We ran r2SCAN ΔSCF on the magnesium–sulfur complex (Mg_Al–S_N) in wurtzite AlN [P6_3mc, hexagonal] (charge 0, atom: Al with 3 N at 1.85 to 1.87 Å and 1 S at 2.19 Å, 2.2 Å from the defect) (remark: such values missed their lab check, which had only other elements) and found that its core-level Al 2p binding-energy shift (relative to the perfect crystal) is 0.20 eV, its initial-state part of the Al 2p shift (relative to the perfect crystal) is 0.29 eV and its final-state (screening) part of the Al 2p shift (relative to the perfect crystal) is -0.09 eV.
We ran HSE06 ΔSCF on an Al atom (bonded to 5 O at 1.75 to 1.91 Å; 2.3 Å from the defect's centre; 5.3 Å into the amorphous Al2O3 from the interface) at interstitial H (charge +1; 3.6 Å into the amorphous Al2O3 from the interface) in a stack of amorphous Al2O3/amorphous In3GaZn2O8 heterostructure (remark: atoms' shifts narrowly missed their lab check; one small model of the interface; includes a wider rearrangement of the stack; the frozen core made Al's shifts 12% off in test molecules) and found that its core-level Al 2p binding-energy shift (relative to the same atom without the defect) is 0.89 eV.
We ran HSE06 ΔSCF on an Al atom (bonded to 3 N at 1.76 to 1.89 Å; 2.2 Å from the defect's centre; 1.0 Å into the Al0.25Ga0.75N from the interface at the N face (000-1) of Al0.25Ga0.75N) at an N vacancy (charge +3; 3.3 Å into the Al0.25Ga0.75N from the interface at the N face (000-1) of Al0.25Ga0.75N) in a stack of Si3N4 on the polar faces of Al0.25Ga0.75N (remark: atoms' shifts narrowly missed their lab check; one small model of the interface; the frozen core made Al's shifts 12% off in test molecules; not converged with the cell's size) and found that its core-level Al 2p binding-energy shift (relative to the same atom without the defect) is 1.20 eV.
We ran PBEsol ΔSCF on HSE06 geometries on an Al atom (bonded to 4 O at 1.73 to 1.82 Å; 3.0 Å from the defect's centre; 5.4 Å into the amorphous Al2O3 from the interface) at In on Al's site (charge 0; 5.1 Å into the amorphous Al2O3 from the interface) in a stack of amorphous Al2O3/amorphous InGaZnO4 heterostructure (remark: atoms' shifts narrowly missed their lab check; one small model of the interface; the frozen core made Al's shifts 12% off in test molecules) and found that its core-level Al 2p binding-energy shift (relative to the mean line inside the amorphous Al2O3 without the defect) is 0.00 eV, its initial-state part of the Al 2p shift (relative to the mean line inside the amorphous Al2O3 without the defect) is -0.04 eV and its final-state (screening) part of the Al 2p shift (relative to the mean line inside the amorphous Al2O3 without the defect) is 0.04 eV.